Computed values

Cd single atom on defective free-standing 1H-WSe2 monolayer with a seven-atom vacancy (1 W + its 6 Se neighbours), where it lands, in a periodic sheet of 74 atoms; HSE06+rVV10 on r²SCAN+rVV10 geometries; HOMO energy referenced to vacuum at the atom-bearing face: -5.50 eV; LUMO energy relative to the vacuum level on the atom's side: -5.07 eV